Simulation summary

r2SCAN+rVV10 predicts that Sr2InBi2 (Cmc21) has an optical reflectivity R at 450 nm of 49 %, an optical reflectivity R at 550 nm of 47 %, an optical reflectivity R at 633 nm of 45 % and an optical reflectivity R at 650 nm of 44 %. r2SCAN+rVV10 gives Cs3Ho2TmTe6 (C2/m, No. 12) a conduction-band density-of-states effective mass of 1.2 m_0, a Nc at 300 K of 3.1e+19 cm^-3, an energy of the next conduction band above the lowest one of 0.30 eV, a hole eff. mass of 0.52 m_0, a hole DOS mass mdh of 1.1 m_0 and an effective density of states at the valence band edge at 300 K of 2.8e+19 cm^-3. HSE06 predicts that FrTaN2 (Fd-3m, No. 227) has a calculated electronic band gap of 3.1 eV. r2SCAN+rVV10 gives C10H10CuN4O6 (P21/c, No. 14) a magnetization M of 0.0 Bohr magnetons per atom. r2SCAN gives AuSn5 (Cmmm, No. 65) a CIE 1976 lightness of 93, an a* (CIELAB colour) of 0.00, a b* value of -1 and a C* (CIELAB color) of 1. r2SCAN+U+rVV10 shifted to the HSE06 gap predicts that (NH4)2Mn(H2P2O7)2·2H2O (P-1, No. 2) has a n∞ of 1.54, an optical dielectric constant of 2.36, a real part of the complex refractive index at 589 nm of 1.55, a zero-frequency electronic birefringence Δn(0) of 0.046, a birefringence (λ = 589 nm) of 0.047 and an Abbe number of 81. r2SCAN gives LaIrAsF (P4/nmm, No. 129) a La 5d PDOS at EF (states/eV/La atom) of 0.22, a La 4f PDOS at EF (states/eV/La atom) of 0.041, an Ir 5d PDOS at EF (states/eV/Ir atom) of 0.16, an As 4s PDOS at EF (states/eV/As atom) of 0.001, an As 4p PDOS at EF (states/eV/As atom) of 0.10 and a F 2p PDOS at EF (states/eV/F atom) of 0.008. r2SCAN gives InGa5Sn (P4/mmm, No. 123) an imaginary dielectric function ε2 (interband only) at 3 eV of 7.2 and an imaginary dielectric function ε2 (interband only) at 5 eV of 1.8. r2SCAN predicts that Y2NiIn8 (P4/mmm, No. 123) has a DOS at the Fermi level of 0.38 per eV per atom. r2SCAN gives Ca4MgNb3N8 (R-3m) (remark: metallic, and in good metals electrons carry most of the heat) a bulk/shear modulus ratio of 1.34, a longitudinal speed of sound of 8.69 km/s, a transverse acoustic velocity of 5.32 km/s, a Debye velocity of 5.87 km/s, a Debye characteristic temperature of 760 K and an amorphous limit of the lattice thermal conductivity of 2.0 W/(m·K). r2SCAN gives Zr3Rh2Au3 (P-62m, No. 189) a Zr–Rh nearest-neighbor distance of 2.72 Å and a Rh–Au nearest-neighbor distance of 2.85 Å. r2SCAN gives ordered Li2Hf0.5Ti0.5O3 (C2, No. 5) an energy above the hull (EAH) of 21 meV per atom, an E_coh per atom of 5.78 eV atom⁻¹, a calculated density of 5.11 g/cm3 and a ΔEf with SOC of -2.917 eV atom⁻¹. r2SCAN gives YTaO2(TeO3)2 (Cmce) a stiffness coefficient c11 of 238 GPa, a stiffness coefficient c12 of 56.2 GPa, a stiffness coefficient c13 of 33.6 GPa, a stiffness coefficient c22 of 174 GPa, a stiffness coefficient c23 of 37.3 GPa and a stiffness coefficient c33 of 105 GPa. r2SCAN+rVV10 gives K2PbUS4 (P2/m, No. 10) a conduction-band density-of-states effective mass of 4.4 m_0, a Nc at 300 K of 2.3e+20 cm^-3, a CB1–CB2 separation within the CBM spin channel of 0.07 eV, a hole eff. mass of 2.6 m_0, a hole DOS mass mdh of 5.4 m_0 and an effective density of states at the valence band edge at 300 K of 3.2e+20 cm^-3. r2SCAN+U predicts that Ba3La2Cr2Ti3O15 (Cmmm, No. 65) has a stiffness coefficient c11 of 341 GPa, a stiffness coefficient c12 of 103 GPa, a stiffness coefficient c13 of 109 GPa, a stiffness coefficient c22 of 351 GPa, a stiffness coefficient c23 of 111 GPa and a stiffness coefficient c33 of 336 GPa. r2SCAN predicts that SrPd2GaAl (P4/nmm, No. 129) has a real part of the dielectric constant at a wavelength of 633 nm of -13 and a dielectric loss factor ε″ at 633 nm wavelength of 9.7.